OFR2 run on (110)-oriented CaSn2S5 surface [No. 2], 7.7 Å thick film (remark: doubtful: it includes the strain energy of another functional's geometry) finished: γ_surf = 0.29 J m⁻²
MACE-MPA-0 (machine-learned potential) run on (110)-oriented RuIrO4 surface [No. 109], 8.9 Å thick film finished: γ_surf = 1.62 J m⁻²
PBEsol run on (100)-oriented AgInGeO4 surface [No. 82], 5.4 Å thick film finished: γ_surf = 0.72 J m⁻²
r²SCAN run on (010)-oriented Ta3W2Mo surface [No. 65], 20.3 Å thick film finished: γ_surf = 2.98 J m⁻²
r²SCAN+D3(BJ)-ATM run on (11-20)-oriented YScCS surface [No. 160], 7.1 Å thick film finished: γ_surf = 1.81 J m⁻²
r²SCAN run on (110)-oriented Sr4PbS5 surface [No. 87], 20.0 Å thick film finished: γ_surf = 0.71 J m⁻²
rMS-RPBEl run on MgBiS2Br [C2/m], (100) surface, 12.6 Å film (remark: doubtful: it includes the strain energy of another functional's geometry) finished: γ_surf = 0.24 J m⁻²
HSEsol run on (0001)-oriented 9R Cu surface, 12.4 Å thick film (remark: doubtful: it includes the strain energy of another functional's geometry) finished: γ_surf = 1.53 J m⁻² [observed: Cu (phase not stated): mean surface energy 1.72 J/m² (at the melting point)]
PBEsol run on GaF3 [R-3c], (10-10) surface, 5.8 Å film finished: γ_surf = 0.68 J m⁻²
r²SCAN+SOC run on (11-20)-oriented TaW2MoN4 surface [No. 187], 5.7 Å thick film (remark: doubtful: it includes the strain energy of another functional's geometry) finished: γ_surf = 2.47 J m⁻²
SevenNet-0 (machine-learned potential) run on (010)-oriented BaSn5Te6 surface [No. 12], 20.4 Å thick film finished: γ_surf = 0.23 J m⁻²
r²SCAN run on (001)-oriented Zr4CuSe4S4 surface [No. 216], 15.6 Å thick film finished: γ_surf = 0.47 J m⁻²
PET-MAD-S 1.6 (machine-learned potential) run on (001)-oriented CsI4 surface [No. 14], 20.4 Å thick film finished: γ_surf = 0.09 J m⁻²
r²SCAN run on VW3CN3 [P3m1], (11-20) surface, 7.1 Å film finished: γ_surf = 2.69 J m⁻²
r²SCAN+D3(BJ) run on SrSnO3 [Cmcm], (110) surface, 12.2 Å film finished: γ_surf = 1.44 J m⁻²
r²SCAN run on (0001)-oriented Ti2TaMo2 surface [No. 166], 13.9 Å thick film finished: γ_surf = 2.48 J m⁻²
r²SCAN+rVV10 run on (001)-oriented orthorhombic perovskite CaRuO3 surface, 5.3 Å thick film (remark: doubtful: it includes the strain energy of another functional's geometry) finished: γ_surf = 1.60 J m⁻²
r²SCAN run on (110)-oriented Ga8Sn surface [No. 139], 6.1 Å thick film finished: γ_surf = 0.54 J m⁻²
r²SCAN run on (11-20)-oriented La2SbSe surface [No. 166], 8.9 Å thick film finished: γ_surf = 0.97 J m⁻²
r²SCAN run on (10-11)-oriented Cu3Si2 surface [No. 166], 6.9 Å thick film finished: γ_surf = 1.22 J m⁻²
LDA run on (010)-oriented Y2BiSbO8 surface [No. 65], 3.6 Å thick film (remark: doubtful: it includes the strain energy of another functional's geometry) finished: γ_surf = 1.11 J m⁻²
HSE06 run on (100)-oriented MgBeSn2As4 surface [No. 82], 14.4 Å thick film finished: γ_surf = 0.79 J m⁻²
PBEsol run on (101)-oriented Zn2SiO4 surface [No. 121], 12.1 Å thick film finished: γ_surf = 0.70 J m⁻²
OFR2 run on (010)-oriented Ca2Ni surface [No. 62], 7.9 Å thick film (remark: doubtful: it includes the strain energy of another functional's geometry) finished: γ_surf = 0.79 J m⁻²
HSE06 run on (11-20)-oriented VSn2 surface [No. 181], 11.3 Å thick film (remark: doubtful: it includes the strain energy of another functional's geometry) finished: γ_surf = 0.35 J m⁻²
MACE-MPA-0+D3(BJ) (machine-learned potential) run on (110)-oriented RbBaHgBi surface [No. 216], 11.9 Å thick film finished: γ_surf = 0.40 J m⁻²
r²SCAN run on (10-10)-oriented WMoC surface [No. 164], 5.3 Å thick film finished: γ_surf = 3.06 J m⁻²
PBEsol run on (110)-oriented VW2Cr3 surface [No. 123], 4.2 Å thick film finished: γ_surf = 3.39 J m⁻²
PBEsol run on (001)-oriented Pd2InSb surface [No. 14], 15.4 Å thick film finished: γ_surf = 1.31 J m⁻²
r²SCAN run on (100)-oriented Mg2YAu2 surface [No. 139], 8.1 Å thick film finished: γ_surf = 1.00 J m⁻²
BEEF-vdW run on (100)-oriented BaAgSF surface [No. 129], 4.2 Å thick film (remark: doubtful: it includes the strain energy of another functional's geometry) finished: γ_surf = 0.59 J m⁻²
PET-OMat-S (machine-learned potential) run on (11-20)-oriented Sc2SiSe surface [No. 166], 11.3 Å thick film finished: γ_surf = 1.17 J m⁻²